First-principles data

| Crystal | Space group | Method | Result |
|---|---|---|---|
| La$_{4}$AgZn$_{3}$ | P4/mmm, tetragonal | r2SCAN | number of electrons in occupied 5d states per La atom 2.6; occupied La 5d band centre relative to E$_{F}$ -1.56 eV; number of electrons in occupied 4f states per La atom 0.2; occupied La 4f band centre relative to E$_{F}$ -1.05 eV; number of electrons in occupied 4d states per Ag atom 9.7; occupied Ag 4d band centre relative to E$_{F}$ -5.04 eV |
| Eu$_{2}$H$_{3}$Br | P-3m1, trigonal | r2SCAN | number of electrons in occupied 5d states per Eu atom 1.3; occupied Eu 5d band center relative to the valence band maximum -5.12 eV; number of electrons in occupied 4f states per Eu atom 6.9; occupied Eu 4f band center relative to the valence band maximum -0.88 eV; number of electrons in occupied 1s states per H atom 1.1; occupied H 1s band center relative to the valence band maximum -4.94 eV |
| CsVBr$_{3}$ | P6$_{3}$/mmc, hexagonal | r2SCAN+U+rVV10 | B$_{0}$ 20 GPa |
| Sr2ScSbO6 | C2/m | r2SCAN | NN Sb–O separation 1.98 angstrom; NN Sc–O separation 2.09 angstrom; NN Sr–O separation 2.54 angstrom |